First-principles data

Pd4Au4Zn (space group #139); r2SCAN; interband ε2 (0.5 eV) 29; interband ε2 (0.75 eV) 24; interband ε2 (1 eV) 26; interband ε2 (1.25 eV) 22; interband ε2 (1.5 eV) 20; interband ε2 (2 eV) 15
CaLa4As5 (space group #71); r²SCAN+rVV10; interband ε2 (0.5 eV) 19; interband ε2 (0.75 eV) 5.7; interband ε2 (1 eV) 6.5; interband ε2 (1.25 eV) 7.4; interband ε2 (1.5 eV) 7.6; interband ε2 (2 eV) 5.8